First-principles data

Calculations on a single Cu adatom at a close-packed step, with Co in every second site of its edge, of Cu(100) with transition-state theory on PBEsol (remark: the same calculation in r2SCAN+rVV10 missed its lab check on barriers; the added element's arrangement is assumed) yield a k_hop,down per path (T = 25 °C) of 0.040 s⁻¹, a k_hop,down per path (T = 100 °C) of 26 s⁻¹, a k_hop,down per path (T = 250 °C) of 42000 s⁻¹ and a k_hop,down per path (T = 400 °C) of 2.5e+06 s⁻¹.